DFT results

When the (111) surface plane of fcc iron (outermost layer Fe, subsurface Fe) is calculated with r2SCAN, the site-projected magnetic moment of the outermost Fe atoms is 3.04 Bohr magnetons.
When the (100) surface of CrTe3 in P21/c (ending in Te over 2 Te) is calculated with r²SCAN+rVV10, the site-projected magnetic moment of the outermost Cr atoms is 3.12 Bohr magnetons.